Simulation summary

Zn_Al point defect close to the interface of amorphous Al2O3 on amorphous In3GaZn2O8, 5.2 Å into the amorphous Al2O3 from interface 1, at a site bonded to 5 O, Fermi level at the VBM of amorphous In3GaZn2O8, against hcp Zn and fcc Al
functional: HSE06 hybrid DFT
remark: one site in one model; a hybrid's energy for a metal is a doubtful reference; not checked against measurements
E^f (q = 0): 6.41 eV
E^f (q = -1): 7.17 eV

a-Ga-Zn-O (Ga:Zn = 1:1) containing an O_i defect, site stable as a peroxide at charge 0, O coordinated by Ga (1.92 Å) and Ga (1.93 Å), its partner O by Zn (2.04 Å) and Zn (2.13 Å), with EF at the CBM and the chemical potential taken from ½O2
functional: r2SCAN meta-GGA
remark: a learned potential made the glass; not checked against measurements, and a related check on crystals missed; a single hole may be bound too weakly; one site in one model; may include the glass's own relaxation; a lower form of another sort isn't counted; the holes would rather be in the valence band
defect formation energy E^f[X^q] for q = -1: 0.05 eV

H/WSi2(112) (tetragonal, Si termination, F precoverage 7.2 nm⁻²), simulation cell of 1.24 nm² in the surface plane
functional: r²SCAN+rVV10//rev-vdW-DF2
remark: the same calculation in rev-vdW-DF2 missed its lab check on clean surfaces; the surface itself rearranges; may include a further rebuilding of the surface
E_f [reference species: H2(g)]: -0.39 eV
change in adsorption energy relative to the clean surface (positive = weaker binding): 0.30 eV

SiHCl2 adsorbed on Si-terminated MnP-structured RhSi(011) (b < a < c) precovered with 12.6 Si nm⁻², simulation cell of 1.58 nm² in the surface plane
functional: RPBE//rev-vdW-DF2
remark: the same calculation in rev-vdW-DF2 missed its lab check on clean surfaces; the search may have missed a lower arrangement of the layer
formation energy w.r.t. HCl(g) + SiH4(g) + H2(g): -1.63 eV

Fe_In point defect close to the interface of amorphous HfO2 on amorphous In3GaZn2O8, 0.7 Å into the amorphous In3GaZn2O8 from interface 2, at a site bonded to 6 O, Fermi level at the VBM of amorphous In3GaZn2O8, against bcc Fe and tetragonal In
functional: HSE06 hybrid DFT
remark: one site in one model; includes a wider rearrangement of the stack; not converged with the cell's size; a hybrid's energy for a metal is a doubtful reference; not checked against measurements
E^f (q = +2): -1.18 eV

an Al vacancy near the interface of Si3N4 on the polar faces of Al0.25Ga0.75N, 1.4 Å into the Al0.25Ga0.75N from interface 2, the N face, (000-1), of Al0.25Ga0.75N against Si3N4, at a site bonded to 4 N, Fermi level at the VBM of Al0.25Ga0.75N, against fcc Al
functional: HSE06 hybrid DFT
remark: one site in one model; includes a wider rearrangement of the stack; not converged with the cell's size; a hybrid's energy for a metal is a doubtful reference; not checked against measurements
E^f (q = -2): 12.38 eV
E^f (q = -3): 14.70 eV

Cu(CH3N(CH2)CH2CH(CH3)O) adsorbed on Al/Cu-terminated θ-CuAl2(101)
functional: optB88-vdW//rev-vdW-DF2
remark: the same calculation in rev-vdW-DF2 missed its lab check; the surface itself rearranges
formation energy w.r.t. Cu(s) + CH4(g) + NH3(g) + H2O(g) + H2(g): 2.87 eV

BH2 adsorbed on Rh(100)
functional: rev-vdW-DF2
remark: this method missed its lab check
formation energy ΔEf with respect to gaseous BH3 and H2: -2.79 eV

a Si vacancy near the interface of HfSiO4 on Si(001), 1.8 Å into the Si from interface 1, the upper (001) face of Si against HfSiO4, at a site bonded to 4 Si, Fermi level at the VBM of Si, against Si
functional: HSE06 hybrid DFT
remark: one site in one model; the defect moves or rebonds away from this site; not converged with the cell's size; not checked against measurements
E^f (q = -2): 4.71 eV

O vacancy near the interface of SiO2 with the polar basal-plane faces of 4H-SiC, model 3, 0.8 Å into the amorphous SiO2 from interface 1, the Si face, (0001), of 4H-SiC against SiO2, at a site bonded to 2 Si, Fermi level at the VBM of 4H-SiC, against O2 molecules
functional: HSE06 hybrid DFT
remark: one site in one model; the carrier is trapped on other atoms nearby; not checked against measurements
E^f (q = -1): 7.92 eV

CCCCC adsorbed on Al/Co-terminated CoAl(110) precovered with 3.3 I per nm², 0.91 nm² cell
functional: optB88-vdW//rev-vdW-DF2
remark: the same calculation in rev-vdW-DF2 missed its lab check on clean surfaces
formation energy ΔEf with respect to gaseous CH4 and H2: 9.28 eV
change in adsorption energy relative to the clean surface (positive = weaker binding): 0.89 eV

near-interface Ge vacancy in a pseudomorphic Si0.5Ge0.5/Si(001) heterostructure, 2.1 Å into the Si0.5Ge0.5 from interface 1, at a site bonded to 4 Si, Fermi level at the VBM of Si0.5Ge0.5, against Ge
functional: r2SCAN meta-GGA
remark: one site in one model; a nearby site is lower; a lower state of another sort isn't counted; not converged with the cell's size; not checked against measurements
E^f (q = -2): 3.75 eV

COH on Al-terminated Ni2Al3(10-11)
functional: optB88-vdW//rev-vdW-DF2
remark: the same calculation in rev-vdW-DF2 missed its lab check
formation energy w.r.t. CH4(g) + H2O(g) + H2(g): 1.44 eV

SiH3SiH2SiH2 on NiSi(111) (Ni/Si termination) precovered by N,N′-diisopropylacetamidinate at 1.3 per nm², 1.54 nm² cell, iPr-amd: N,N'-diisopropylacetamidinate
functional: r²SCAN+rVV10//rev-vdW-DF2
remark: the same calculation in rev-vdW-DF2 missed its lab check on clean surfaces
formation energy ΔEf with respect to gaseous SiH4 and H2: -1.17 eV

Si vacancy near the interface of pseudomorphic Si on Si0.75Ge0.25(001), 7.4 Å into the Si from interface 1, at a site bonded to 4 Si, Fermi level at the VBM of Si0.75Ge0.25, against Si
functional: HISS
remark: one site in one model; not checked against measurements
E^f (q = +2): 4.66 eV
E^f (q = +1): 4.58 eV
E^f (q = 0): 4.86 eV
E^f (q = -1): 5.54 eV
E^f (q = -2): 6.64 eV

an O vacancy in amorphous Ga-Sn-Zn oxide (Ga:Sn:Zn = 1:2:4), mean over sites, Fermi level at the conduction band minimum, against ½O2
functional: HISS
remark: a learned potential made the glass; not checked against measurements; some of its traps are shallow in r2SCAN, and may ionise in a larger cell
defect formation energy E^f[X^q] for q = 0: 3.77 eV